Relaxed structures from a DFT study of N on Si's site at the C core of the Frank partial of vacancy type in SiC (P63mc)

They can include metastable forms and reference structures, such as a clean host or a free molecule. Learned potentials proposed many of the starting structures, and made any amorphous part.

The defect in the dipole's cell (C360NSi359, charge +1), relaxed in r2SCAN:
720
Lattice="15.9459 -19.0004 0.0069 16.0182 19.0004 0.1043 0 0 12.3107" pbc="T T T"
C 15.935 -9.071 0.033
Si 19.475 -8.438 0.048
Si 10.652 -5.56 0.022
C 14.192 -6.481 0.055
C 19.481 -6.55 0.073
Si 15.981 -5.927 0.072
Si 21.236 -5.869 0.075
C 16.025 -4.055 0.11
C 21.251 -4.002 0.096
C 10.685 -3.679 0.079
Si 17.791 -3.437 0.113
Si 12.525 -3.311 0.116
N 9.438 1.212 0.087
Si 10.767 3.756 0.117
Si 21.251 3.99 0.145
Si 16.037 4.061 0.147
C 10.7 5.605 0.095
Si 7.129 5.726 0.053
C 16.014 5.933 0.117
C 21.278 5.851 0.105
Si 12.469 6.381 0.107
Si 17.775 6.572 0.112
C 7.133 7.637 0.056
C 12.472 8.255 0.089
C 17.77 8.464 0.088
Si 10.664 8.681 0.077
Si 15.995 9.081 0.087
C 17.864 -1.563 0.152
C 12.621 -1.469 0.208
Si 16.125 -0.931 0.164
Si 21.356 -0.915 0.151
C 16.115 0.934 0.192
C 10.884 0.981 0.234
Si 14.382 1.56 0.199
Si 19.538 1.551 0.221
C 14.296 3.416 0.153
C 19.494 3.422 0.153
Si 10.904 -0.815 0.302
C 21.274 0.915 0.304
Si 6.411 0.271 1.233
C 25.259 0.46 1.345
C 7.98 -3.341 1.422
C 2.632 -2.9 1.447
Si 4.46 -2.311 1.426
C 4.54 -0.36 1.366
Si 0.796 0.324 1.428
C 16.79 -16.753 1.469
C 18.623 -14.204 1.517
C 13.235 -14.036 1.5
Si 15.033 -13.487 1.512
Si 20.411 -13.524 1.54
C 15.043 -11.568 1.543
C 9.732 -11.096 1.52
Si 13.287 -10.819 1.537
C 7.945 -8.386 1.503
Si 11.513 -8.142 1.541
C 6.157 -5.684 1.481
Si 7.96 -5.245 1.466
Si 24.227 -1.104 1.539
C 30.899 -0.305 1.538
Si 27.187 0.532 1.478
C 6.38 2.261 1.475
Si 2.671 2.876 1.468
C 20.404 -11.597 1.568
Si 18.61 -10.999 1.559
C 18.599 -9.099 1.58
C 13.265 -8.925 1.557
C 23.927 -8.756 1.595
Si 16.831 -8.457 1.578
Si 22.12 -8.312 1.593
C 16.843 -6.566 1.607
C 22.118 -6.443 1.61
C 11.514 -6.254 1.56
Si 18.61 -5.939 1.615
Si 13.335 -5.824 1.594
Si 23.865 -5.714 1.599
C 18.643 -4.065 1.644
C 13.385 -3.969 1.64
C 23.843 -3.893 1.597
Si 20.394 -3.406 1.643
Si 9.792 -3.048 1.636
Si 25.496 -2.978 1.591
C 29.111 -2.932 1.566
C 27.368 2.522 1.562
Si 29.189 3.027 1.575
Si 8.092 3.212 1.57
Si 23.88 3.8 1.576
C 8.062 5.153 1.575
C 23.935 5.648 1.588
Si 25.756 6.005 1.602
Si 9.787 6.087 1.626
Si 20.418 6.508 1.641
C 9.802 7.972 1.616
Si 7.987 8.366 1.593
C 15.126 8.424 1.63
C 20.419 8.39 1.62
Si 23.995 8.722 1.609
Si 13.333 8.944 1.625
Si 18.657 9.076 1.622
C 13.321 10.842 1.603
C 18.642 10.975 1.604
Si 11.511 11.298 1.597
Si 22.198 11.407 1.603
Si 16.858 11.634 1.602
C 11.496 13.213 1.587
C 16.842 13.557 1.582
Si 13.217 14.089 1.579
Si 18.638 14.172 1.578
Si 14.973 16.756 1.555
Si 15.174 -3.412 1.652
C 15.254 -1.545 1.696
C 20.485 -1.545 1.684
Si 13.527 -0.904 1.726
Si 18.727 -0.937 1.694
C 13.504 0.936 1.723
C 18.69 0.928 1.75
Si 16.954 1.565 1.727
C 11.676 3.336 1.69
C 16.896 3.44 1.69
C 22.094 3.359 1.688
Si 13.414 3.996 1.686
Si 18.644 4.056 1.687
C 13.375 5.844 1.653
C 18.643 5.932 1.655
Si 15.13 6.54 1.652
Si 11.754 1.527 1.777
C 9.824 -1.196 1.903
Si 22.167 1.514 1.882
C 8.685 -0.354 2.395
C 7.27 -0.665 2.688
Si 24.479 1.275 2.831
Si 7.13 -2.603 2.926
Si 3.576 0.304 2.925
C 14.045 -16.691 3.004
Si 15.877 -16.097 3.013
C 15.917 -14.173 3.046
Si 12.384 -13.296 3.045
Si 8.847 -7.855 3.044
C 8.83 -5.954 3.025
Si 5.294 -4.977 3.014
C 5.314 -3.043 2.979
C 1.729 -0.326 2.957
C 28.062 -0.269 3.04
C 3.599 2.233 2.997
Si 5.417 2.904 3.017
Si 17.715 -13.557 3.059
C 17.719 -11.638 3.091
C 12.386 -11.381 3.072
Si 15.943 -10.968 3.087
Si 21.272 -10.897 3.112
Si 10.639 -10.567 3.062
C 15.935 -9.072 3.11
C 21.257 -9.007 3.126
C 10.602 -8.673 3.074
Si 14.178 -8.362 3.103
Si 19.476 -8.44 3.126
Si 24.799 -8.045 3.135
C 14.191 -6.481 3.131
C 24.8 -6.174 3.137
Si 15.98 -5.927 3.148
Si 10.658 -5.578 3.105
Si 26.521 -5.269 3.132
Si 22.99 -3.319 3.136
C 26.493 -3.338 3.127
Si 28.158 -2.333 3.099
C 23.152 -1.422 3.11
Si 29.963 0.357 3.073
C 24.7 3.094 3.093
Si 26.546 3.326 3.111
C 5.394 4.859 3.067
C 26.604 5.249 3.136
Si 7.137 5.712 3.111
Si 23.077 6.329 3.139
C 7.137 7.627 3.121
C 23.078 8.204 3.147
C 10.664 10.56 3.136
C 21.302 10.843 3.146
C 15.975 10.982 3.144
Si 14.175 11.554 3.139
Si 19.532 11.577 3.142
C 14.147 13.495 3.121
C 19.516 13.493 3.123
Si 15.928 14.188 3.117
C 15.905 16.118 3.097
Si 17.728 16.748 3.087
C 19.481 -6.551 3.15
Si 21.236 -5.869 3.152
C 16.023 -4.055 3.184
C 21.251 -4.002 3.173
C 10.704 -3.708 3.163
Si 17.79 -3.437 3.189
Si 12.544 -3.337 3.19
C 17.861 -1.563 3.226
Si 16.121 -0.933 3.236
Si 21.356 -0.915 3.228
C 8.99 2.854 3.173
C 14.29 3.412 3.228
C 19.494 3.421 3.23
Si 10.739 3.758 3.217
Si 21.251 3.989 3.222
Si 16.033 4.058 3.223
C 10.692 5.608 3.181
C 16.011 5.93 3.195
C 21.278 5.851 3.183
Si 12.464 6.38 3.187
Si 17.773 6.571 3.19
C 12.471 8.255 3.167
C 17.77 8.463 3.166
Si 10.662 8.679 3.154
Si 21.322 8.952 3.157
Si 15.994 9.079 3.165
C 12.676 -1.508 3.268
C 16.099 0.932 3.257
Si 14.36 1.555 3.263
Si 19.537 1.551 3.297
Si 10.98 -0.865 3.369
C 11.019 0.916 3.359
C 21.273 0.915 3.381
Si 9.221 1.044 3.489
Si 6.316 0.22 4.332
C 4.485 -0.369 4.441
C 25.259 0.46 4.423
C 16.788 -16.754 4.546
C 7.993 -3.337 4.499
C 2.621 -2.907 4.527
Si 4.443 -2.324 4.507
Si 0.792 0.324 4.505
C 6.351 2.271 4.55
Si 2.669 2.877 4.544
C 18.624 -14.203 4.593
C 13.236 -14.036 4.578
Si 15.034 -13.487 4.59
Si 20.413 -13.523 4.615
C 15.044 -11.568 4.62
C 20.406 -11.595 4.644
C 9.733 -11.095 4.598
Si 18.61 -10.998 4.636
Si 13.288 -10.82 4.615
C 13.266 -8.926 4.635
C 7.945 -8.388 4.583
Si 11.514 -8.146 4.621
C 11.517 -6.262 4.643
C 6.161 -5.684 4.559
Si 7.967 -5.243 4.55
C 29.11 -2.933 4.643
Si 24.226 -1.104 4.617
C 30.897 -0.306 4.615
Si 27.187 0.532 4.556
C 27.368 2.522 4.64
Si 14.971 16.755 4.633
C 18.599 -9.099 4.658
C 23.924 -8.755 4.671
Si 16.83 -8.456 4.656
Si 22.119 -8.311 4.67
C 16.841 -6.566 4.684
C 22.117 -6.442 4.687
Si 18.609 -5.938 4.692
Si 13.338 -5.83 4.675
Si 23.865 -5.714 4.676
C 18.641 -4.064 4.721
C 13.392 -3.978 4.724
C 23.843 -3.894 4.675
Si 15.179 -3.417 4.732
Si 20.393 -3.406 4.72
Si 9.813 -3.022 4.709
Si 25.496 -2.977 4.669
Si 29.19 3.027 4.653
Si 8.035 3.303 4.69
Si 23.88 3.8 4.654
C 8.036 5.207 4.677
C 23.935 5.647 4.666
C 13.374 5.843 4.731
C 18.642 5.931 4.732
Si 25.756 6.005 4.68
Si 9.781 6.099 4.711
Si 15.129 6.538 4.73
Si 20.417 6.507 4.72
C 9.8 7.979 4.696
Si 7.984 8.366 4.668
C 15.125 8.424 4.708
C 20.419 8.389 4.7
Si 23.996 8.722 4.688
Si 13.332 8.944 4.703
Si 18.656 9.074 4.702
C 13.32 10.842 4.681
C 18.64 10.972 4.686
Si 11.511 11.298 4.674
Si 22.2 11.407 4.683
Si 16.857 11.632 4.681
C 11.496 13.213 4.664
C 16.838 13.554 4.661
Si 13.217 14.088 4.657
Si 18.632 14.166 4.657
C 15.268 -1.552 4.776
C 20.484 -1.545 4.76
Si 13.545 -0.913 4.809
Si 18.725 -0.937 4.77
C 13.554 0.928 4.822
C 18.686 0.927 4.822
Si 16.948 1.562 4.798
C 11.678 3.322 4.766
C 16.895 3.438 4.765
C 22.094 3.359 4.765
Si 13.413 3.994 4.763
Si 18.643 4.055 4.764
C 9.953 -1.189 4.929
Si 11.819 1.511 4.876
Si 22.166 1.513 4.958
C 8.766 -0.104 5.151
C 7.311 -0.578 5.679
Si 24.48 1.275 5.91
Si 7.176 -2.526 5.99
C 1.719 -0.327 6.038
Si 3.558 0.303 6.008
C 14.045 -16.691 6.082
Si 15.877 -16.098 6.091
C 15.918 -14.173 6.124
Si 17.716 -13.557 6.137
Si 12.384 -13.295 6.122
Si 10.639 -10.567 6.141
Si 8.847 -7.852 6.123
C 8.832 -5.951 6.105
Si 5.309 -4.955 6.09
C 5.343 -3.008 6.053
C 28.062 -0.269 6.118
C 3.589 2.234 6.077
Si 5.402 2.906 6.099
C 5.388 4.865 6.147
C 17.72 -11.638 6.168
C 12.386 -11.38 6.15
Si 15.944 -10.968 6.165
Si 21.266 -10.888 6.192
C 15.936 -9.072 6.188
C 21.252 -9 6.204
C 10.602 -8.673 6.154
Si 14.178 -8.363 6.183
Si 19.473 -8.436 6.203
Si 24.798 -8.045 6.213
C 14.192 -6.483 6.213
C 19.479 -6.548 6.228
C 24.799 -6.174 6.214
Si 15.98 -5.928 6.228
Si 21.235 -5.868 6.23
Si 10.659 -5.572 6.185
Si 26.52 -5.269 6.21
C 10.705 -3.707 6.241
Si 22.989 -3.319 6.213
C 26.492 -3.338 6.205
Si 28.158 -2.333 6.178
C 23.152 -1.422 6.188
Si 29.963 0.357 6.152
C 8.99 2.863 6.249
C 24.7 3.093 6.171
Si 26.546 3.326 6.189
C 26.604 5.25 6.214
Si 7.119 5.746 6.203
Si 23.076 6.329 6.217
C 7.129 7.649 6.207
C 23.078 8.205 6.226
C 12.471 8.255 6.245
C 17.77 8.463 6.245
Si 10.662 8.683 6.233
Si 21.322 8.954 6.235
Si 15.994 9.079 6.243
C 10.664 10.562 6.215
C 21.303 10.845 6.225
C 15.974 10.982 6.223
Si 14.175 11.554 6.217
Si 19.537 11.583 6.22
C 14.146 13.494 6.199
C 19.526 13.504 6.199
Si 15.926 14.187 6.196
C 15.902 16.117 6.176
Si 17.723 16.748 6.167
C 16.025 -4.057 6.265
C 21.25 -4.002 6.25
Si 17.791 -3.438 6.268
Si 12.546 -3.335 6.27
C 17.867 -1.565 6.306
Si 16.129 -0.934 6.318
Si 21.354 -0.915 6.306
C 16.12 0.93 6.341
C 14.296 3.412 6.305
C 19.493 3.421 6.307
Si 10.737 3.753 6.293
Si 21.251 3.989 6.3
Si 16.036 4.058 6.3
C 10.692 5.607 6.258
C 16.013 5.931 6.272
C 21.278 5.85 6.26
Si 12.463 6.38 6.265
Si 17.774 6.571 6.267
C 12.691 -1.509 6.353
Si 10.986 -0.87 6.427
C 11.038 0.919 6.444
Si 19.535 1.55 6.373
Si 14.388 1.554 6.351
C 21.271 0.915 6.457
Si 9.222 1.03 6.561
Si 6.345 0.245 7.404
C 4.497 -0.357 7.51
C 25.259 0.46 7.501
C 16.787 -16.753 7.626
C 6.165 -5.673 7.636
Si 7.968 -5.223 7.625
C 7.997 -3.312 7.574
C 2.628 -2.901 7.603
Si 4.454 -2.309 7.58
Si 0.792 0.324 7.587
Si 27.187 0.532 7.634
C 6.353 2.287 7.627
Si 2.666 2.877 7.625
C 18.622 -14.202 7.673
C 13.236 -14.036 7.656
Si 15.034 -13.487 7.668
Si 20.409 -13.519 7.696
C 15.044 -11.568 7.698
C 20.405 -11.592 7.723
C 9.732 -11.095 7.676
Si 18.609 -10.997 7.715
Si 13.287 -10.819 7.694
C 18.598 -9.098 7.736
C 13.265 -8.924 7.714
Si 16.83 -8.456 7.734
C 7.946 -8.383 7.662
Si 22.118 -8.309 7.749
Si 11.513 -8.141 7.701
C 11.515 -6.254 7.726
Si 25.495 -2.977 7.747
C 29.11 -2.933 7.722
Si 24.226 -1.104 7.694
C 30.897 -0.306 7.696
C 27.368 2.522 7.717
Si 29.19 3.027 7.731
Si 23.879 3.8 7.731
C 23.935 5.648 7.744
C 11.495 13.214 7.742
C 16.841 13.556 7.738
Si 13.217 14.089 7.735
Si 18.637 14.172 7.733
Si 14.972 16.755 7.712
C 23.924 -8.752 7.751
C 16.841 -6.565 7.763
C 22.116 -6.441 7.765
Si 18.609 -5.938 7.771
Si 13.337 -5.826 7.756
Si 23.864 -5.714 7.754
C 18.642 -4.064 7.801
C 13.391 -3.975 7.807
C 23.843 -3.893 7.753
Si 15.179 -3.415 7.812
Si 20.394 -3.406 7.799
Si 9.813 -3.003 7.784
C 20.485 -1.545 7.84
Si 8.04 3.32 7.757
C 11.688 3.329 7.839
C 16.898 3.439 7.843
C 22.094 3.359 7.843
Si 13.42 3.997 7.838
Si 18.645 4.055 7.841
C 8.031 5.221 7.755
C 13.378 5.845 7.808
C 18.644 5.931 7.81
Si 25.756 6.005 7.757
Si 9.781 6.103 7.787
Si 15.132 6.54 7.807
Si 20.418 6.508 7.797
C 9.8 7.982 7.773
Si 7.984 8.37 7.752
C 15.126 8.425 7.786
C 20.419 8.391 7.778
Si 23.996 8.724 7.767
Si 13.333 8.945 7.78
Si 18.657 9.077 7.78
C 13.32 10.843 7.759
C 18.642 10.976 7.762
Si 11.511 11.299 7.752
Si 22.202 11.414 7.76
Si 16.858 11.634 7.758
C 15.274 -1.551 7.859
Si 13.551 -0.91 7.886
Si 18.726 -0.938 7.851
C 13.57 0.931 7.902
C 18.692 0.927 7.904
Si 11.837 1.519 7.945
Si 16.957 1.562 7.881
C 9.947 -1.171 7.997
Si 22.165 1.513 8.035
C 8.769 -0.065 8.225
C 7.295 -0.546 8.786
Si 24.479 1.275 8.986
C 5.346 -3 9.128
Si 7.175 -2.502 9.063
C 1.73 -0.324 9.117
Si 3.579 0.307 9.086
C 14.045 -16.691 9.161
Si 15.877 -16.097 9.171
C 15.917 -14.172 9.202
Si 17.716 -13.557 9.216
Si 12.384 -13.295 9.2
C 17.719 -11.638 9.247
C 12.385 -11.38 9.228
Si 15.944 -10.968 9.243
Si 10.638 -10.565 9.218
C 10.6 -8.671 9.232
Si 8.848 -7.843 9.2
C 8.831 -5.937 9.183
Si 5.312 -4.946 9.166
C 28.062 -0.269 9.196
Si 29.964 0.357 9.231
C 3.594 2.237 9.156
Si 5.406 2.914 9.176
C 24.7 3.093 9.249
C 5.388 4.869 9.227
Si 17.731 16.751 9.245
Si 21.267 -10.891 9.273
C 15.935 -9.071 9.266
C 21.254 -9.003 9.282
Si 14.178 -8.361 9.261
Si 19.474 -8.437 9.281
Si 24.798 -8.043 9.292
C 14.191 -6.479 9.293
C 19.48 -6.549 9.306
C 24.799 -6.173 9.292
Si 15.98 -5.927 9.307
Si 21.235 -5.868 9.308
Si 10.655 -5.553 9.267
Si 26.52 -5.268 9.288
C 16.024 -4.055 9.346
C 21.251 -4.002 9.329
C 10.697 -3.674 9.329
Si 17.791 -3.438 9.348
Si 12.542 -3.322 9.349
Si 22.99 -3.319 9.291
C 26.492 -3.338 9.283
Si 28.158 -2.333 9.256
C 23.153 -1.422 9.266
C 9.007 2.887 9.301
Si 26.545 3.326 9.267
C 26.604 5.249 9.291
C 10.697 5.613 9.333
Si 7.124 5.737 9.29
C 16.016 5.932 9.35
C 21.278 5.851 9.338
Si 23.076 6.33 9.294
Si 12.466 6.383 9.341
Si 17.776 6.573 9.345
C 7.132 7.643 9.292
C 23.078 8.206 9.303
C 12.472 8.257 9.322
C 17.771 8.465 9.322
Si 10.663 8.683 9.311
Si 21.323 8.957 9.312
Si 15.995 9.081 9.32
C 10.664 10.563 9.293
C 21.305 10.85 9.301
C 15.976 10.984 9.3
Si 14.176 11.555 9.294
Si 19.539 11.587 9.297
C 14.148 13.496 9.276
C 19.53 13.509 9.276
Si 15.929 14.189 9.273
C 15.907 16.119 9.253
C 17.865 -1.564 9.388
C 12.684 -1.497 9.431
Si 16.126 -0.933 9.401
Si 21.356 -0.915 9.384
C 16.123 0.931 9.424
Si 14.394 1.556 9.43
C 14.303 3.414 9.382
C 19.494 3.421 9.386
Si 10.748 3.763 9.361
Si 21.251 3.989 9.378
Si 16.041 4.06 9.378
Si 10.981 -0.844 9.497
C 11.051 0.939 9.507
C 21.274 0.915 9.536
Si 19.538 1.551 9.454
Si 9.24 1.074 9.609
Si 6.383 0.272 10.493
C 4.526 -0.353 10.594
C 25.259 0.46 10.578
C 16.79 -16.753 10.704
C 13.235 -14.036 10.734
Si 15.033 -13.487 10.746
C 7.945 -8.383 10.736
C 6.168 -5.666 10.713
Si 7.969 -5.211 10.703
C 7.991 -3.29 10.653
C 2.636 -2.897 10.681
Si 4.465 -2.301 10.658
Si 0.799 0.325 10.664
Si 27.187 0.532 10.712
C 6.362 2.294 10.699
Si 2.67 2.877 10.704
C 18.623 -14.203 10.751
Si 20.41 -13.523 10.776
C 15.043 -11.568 10.776
C 20.404 -11.595 10.803
C 9.732 -11.095 10.753
Si 18.609 -10.998 10.793
Si 13.287 -10.819 10.771
C 18.599 -9.099 10.814
C 13.264 -8.924 10.791
C 23.925 -8.753 10.83
Si 16.83 -8.456 10.812
Si 22.119 -8.31 10.827
Si 11.513 -8.14 10.776
C 16.843 -6.566 10.841
C 22.117 -6.442 10.843
C 11.515 -6.252 10.799
Si 18.61 -5.938 10.849
Si 13.335 -5.82 10.834
Si 23.865 -5.714 10.832
C 23.843 -3.893 10.831
Si 25.496 -2.977 10.825
C 29.111 -2.932 10.799
Si 24.227 -1.104 10.772
C 30.901 -0.305 10.773
C 27.368 2.522 10.795
Si 29.19 3.028 10.809
Si 8.066 3.285 10.824
Si 23.879 3.8 10.809
C 8.046 5.195 10.845
C 23.935 5.647 10.821
Si 25.756 6.005 10.835
Si 7.985 8.369 10.832
Si 23.995 8.725 10.842
C 13.321 10.843 10.837
C 18.643 10.979 10.84
Si 11.511 11.299 10.83
Si 22.204 11.418 10.837
Si 16.86 11.636 10.835
C 11.496 13.214 10.82
C 16.844 13.559 10.816
Si 13.217 14.089 10.812
Si 18.641 14.176 10.811
Si 14.974 16.756 10.789
C 18.643 -4.064 10.879
C 13.384 -3.964 10.888
Si 15.175 -3.413 10.891
Si 20.395 -3.406 10.876
Si 9.79 -2.948 10.868
C 15.258 -1.548 10.942
C 20.486 -1.545 10.918
Si 18.728 -0.937 10.929
C 11.704 3.333 10.908
C 16.897 3.44 10.923
C 22.094 3.359 10.921
Si 13.43 4.001 10.913
Si 18.645 4.056 10.92
C 13.381 5.848 10.884
C 18.644 5.932 10.888
Si 9.786 6.099 10.864
Si 15.134 6.542 10.884
Si 20.418 6.508 10.874
C 9.8 7.979 10.851
C 15.127 8.426 10.863
C 20.419 8.391 10.854
Si 13.333 8.946 10.857
Si 18.658 9.079 10.857
Si 13.531 -0.905 10.969
C 13.568 0.932 10.984
C 18.692 0.928 10.984
Si 11.843 1.522 11.006
Si 16.957 1.565 10.963
C 9.911 -1.076 11.098
Si 22.167 1.513 11.114
C 8.819 0.155 11.362
C 7.372 -0.43 11.924
Si 24.48 1.275 12.065
C 14.045 -16.691 12.238
Si 15.877 -16.097 12.247
Si 5.319 -4.942 12.244
C 5.363 -2.983 12.208
Si 7.201 -2.474 12.157
C 1.738 -0.324 12.196
Si 3.592 0.304 12.164
C 3.603 2.234 12.234
C 15.917 -14.172 12.28
Si 17.715 -13.557 12.293
Si 12.384 -13.295 12.277
C 17.719 -11.638 12.324
C 12.385 -11.38 12.305
Si 15.943 -10.968 12.32
Si 21.269 -10.893 12.35
Si 10.639 -10.566 12.295
C 10.6 -8.672 12.307
Si 14.178 -8.361 12.337
Si 8.847 -7.85 12.275
C 8.829 -5.947 12.256
Si 28.158 -2.333 12.333
C 23.153 -1.422 12.344
C 28.062 -0.268 12.273
Si 29.964 0.357 12.307
C 9.087 2.712 12.34
Si 5.418 2.904 12.252
C 24.7 3.093 12.326
Si 26.545 3.326 12.344
C 5.393 4.86 12.308
C 15.907 16.12 12.33
Si 17.732 16.751 12.321
C 21.255 -9.004 12.36
Si 24.799 -8.044 12.369
C 24.8 -6.173 12.37
Si 26.521 -5.268 12.365
Si 22.99 -3.319 12.369
C 26.493 -3.338 12.36
C 26.604 5.25 12.369
Si 23.077 6.33 12.372
C 23.078 8.205 12.379
Si 21.322 8.955 12.388
C 10.664 10.561 12.371
C 21.304 10.846 12.376
C 15.976 10.984 12.377
Si 14.176 11.555 12.372
Si 19.541 11.588 12.374
C 14.148 13.496 12.354
C 19.534 13.514 12.354
Si 15.929 14.19 12.35
